Simulation summary

Compound	Symmetry	Functional	Result
ZnBaNaSb	#216	DFT-LDA	atomic volume 29 Å3/atom
Au2La3CaSi2	#1	GGA-PBEsol	density of states within about 0.4 eV of the Fermi energy 0.804 states/eV per atom